DFT results

compound  system  method  remark  principal ³⁵Cl hyperfine value (smallest in size) [MHz]  principal ³⁵Cl hyperfine value (middle in size) [MHz]  principal ³⁵Cl hyperfine value (largest in size) [MHz]
monoclinic zirconia  La_Zr-Cl_O pair, charge +1, spin 1/2, on the O site with 3 Zr at a mean 2.09 Å, about C1 symmetry, nucleus: Cl with 2 O at 2.35 to 2.68 Å, 3 Zr at 2.49 to 2.97 Å and 1 La at 2.84 Å, part of the defect, 2.35 Å from the atom with the most spin  HSE06 hybrid DFT  this charge is never the stable one; the isotropic part lacks core polarization; in a test radical the isotropic part was over 25% off the all-electron value  42.7  43.1  127